Computed values

compound, case, method, remark, ionization potential [eV]
SnGeSSe3, sheet, DFT-LDA, doubtful, 5.99
zinc monosulfide, "(10-10) film, thickness ≈ 10 Å, Se substituted for the outermost S", HSE06@PBE, -, 6.24